Crystal, Symmetry, System, Functional, Remark, Result
KGdIr2Se6 (potassium gadolinium iridium selenide), P4/mmm, -, PET-OMat-S (machine-learned potential), -, bulk modulus B 79 GPa
Pd-Cd compound PdCd3, Pm-3m, [001] axis strained uniaxially by +1.5%, PET-OMAD-S (machine-learned potential), -, strain energy 0.406 meV per atom; uniaxial stress (tension positive) 0.591 GPa
TiHf2Si6, C222, -, PW91, -, "near-Fermi-level density of states (DOS, window half-width ≈ 0.2 eV) 0.395 states/eV per atom"
Tl6VNbO8 (thallium vanadium niobium oxide), Amm2, -1.6% (001) biaxial strain, GGA-PBE, -, volume per atom 21.6 Å3/atom
Cs2Pb2Br3Cl3, R-3m, +1% biaxial strain in the (0001) plane, SevenNet-0 (machine-learned potential), -, strain energy 0.561 meV per atom; direction-averaged in-plane stress σ_ip (positive for tension) 0.219 GPa
TiTa2AlC2 (titanium tantalum aluminum carbide), P3m1, shear strain of +1.12% between the [11-20] and [0001] directions, PET-MAD-S 1.6 (machine-learned potential), -, strain energy 0.745 meV per atom; tangential stress 1.636 GPa
Ba-Sr-In-Bi compound BaSrIn4Bi4, P-3m1, -, RPBE, doubtful: it includes the strain energy of another functional's geometry, formation energy per atom -0.41 eV atom⁻¹
Mg4Zr2SnSiN8, P1, -, GGA-PBE, -, directional harmonic mean hole mass ⟨1/m_h*⟩⁻¹ 2.259 m_0
In4P2BiSb, Pmm2, -, GGA-PBE, -, formation energy per atom -0.09 eV atom⁻¹
Co-Fe compound CoFe, Cmm2, "under biaxial strain of +4.5% in the (010) plane, other dimensions fixed", MACE-MPA-0 (machine-learned potential), -, strain energy 62.59 meV per atom; direction-averaged in-plane stress σ_ip (positive for tension) 17.14 GPa
Ta3Si3C5, Cm, -, GGA-PBEsol, -, "near-Fermi-level density of states (DOS, window half-width ≈ 0.4 eV) 0.185 states/eV per atom"
SiGe7, Cm, -2% (010) biaxial strain, GGA-PBE, -, volume per atom 22.7 Å3/atom